Computed values

formula  symmetry  method  result
TlCaVCl<sub>6</sub>  P312  r2SCAN+U+rVV10  thallium electric field gradient (V<sub>zz</sub>) -4.16 ×10²¹ V/m²; EFG asymmetry parameter η at the Tl site 0.00; calcium electric field gradient (V<sub>zz</sub>) 1.29 ×10²¹ V/m²; EFG asymmetry parameter η at the Ca site 0.00; Ca NQCC (absolute value) 1.27 MHz; highest-frequency Ca NQR line 0.272 MHz
Ba<sub>2</sub>YF<sub>7</sub>  C2/c  r²SCAN  m<sub>n</sub>* at 13° to the bc-plane normal 0.59 m₀; m<sub>e</sub>* along b 0.96 m₀; electron effective mass at 13° from the c axis 1.1 m₀
Mn<sub>5</sub>(SO<sub>3</sub>)<sub>2</sub>(SO<sub>4</sub>)(OH)<sub>4</sub>·2H<sub>2</sub>O  P2<sub>1</sub>/m  r2SCAN+U  effective density of states at the valence band edge at 300 K 8.1e+20 cm⁻³; VB1–VB2 splitting in the spin channel of the VBM 0.00 eV; separation of the valence-band edges of the two spin channels 0.28 eV
Ag<sub>2</sub>Hf(BO<sub>3</sub>)<sub>2</sub>  C2/m  r²SCAN  first-neighbor distance r(B–O) 1.36 Å; first-neighbor distance r(Hf–O) 2.05 Å; first-neighbor distance r(Ag–O) 2.55 Å